Calculated properties

| crystal | case | method | remark | energy relative to rutile [meV per formula unit] |
|---|---|---|---|---|
| TiO2:Sc,Cl (α-PbO2 structure, 1 Sc_Ti and 1 Cl_O per cell of 16 f.u.) | stress-free, lowest-energy arrangement identified | r2SCAN+rVV10 | this method missed its lab check; the rutile cell can't hold a distortion that may lower it; these methods wrongly put other TiO2 phases below rutile; the α-PbO2-type cell's phonons weren't tested | -4.2 |